DFT results

Within PBE, a nickel substitutional on copper (Ni_Cu) in Au2Cu (P-3m1) (1 in 9) is found to have an a of 2.896 angstrom, a c-axis lattice parameter of 6.688 angstrom, an average nearest-neighbor distance at the 12-coordinate dopant site of 2.770 angstrom and a change in cell volume per atom of -0.338 %.